β-Si3N4(0001) with 6.0 NH2 and 6.0 NH per nm², reaction N-H* + SiH4 → N-SiH3* + H2 (first ligand exchange), 1.50 nm² cell
functional: transition-state theory on ωB97M-V//r2SCAN+rVV10
remark: r2SCAN+rVV10 missed its lab check on barriers
log10(rate/s⁻¹) per free site from the gas at 1 Torr, 100 °C: -15.1
log10(rate/s⁻¹) per free site from the gas at 1 Torr, 200 °C: -11.4
log10(rate/s⁻¹) per free site from the gas at 1 Torr, 300 °C: -9.0
log10(rate/s⁻¹) per free site from the gas at 1 Torr, 400 °C: -7.3
log10 of the surface reaction rate constant in s⁻¹, starting from the adsorbed state, at 100 °C: -8.7
log10 of the surface reaction rate constant in s⁻¹, starting from the adsorbed state, at 200 °C: -4.5